DFT results

Compound & Symmetry & Functional & Result \\
\hline
lithium germanide (Li2Ge) & No. 63 & r2SCAN & D(E) averaged from about 0.2 eV below to about 0.2 eV above E_F 0.199 states/eV per atom \\
Pt2NiAl3 & R3m & PBEsol & D(E) averaged from about 0.2 eV below to about 0.2 eV above E_F 0.472 states/eV per atom; Voigt–Reuss–Hill shear modulus 20.28 GPa; Hill-averaged Young's modulus 58.14 GPa; second-order elastic constant C11 165.4 GPa; second-order elastic constant C12 135.9 GPa; second-order elastic constant C13 128.9 GPa \\
Zr4SnPN2 & No. 187 & r2SCAN+SOC & D(E) averaged from about 0.2 eV below to about 0.2 eV above E_F 0.322 states/eV per atom \\
Lu3GeS2 & No. 164 & r2SCAN+D3(BJ)-ATM+SOC & D(E) averaged from about 0.2 eV below to about 0.2 eV above E_F 0.256 states/eV per atom \\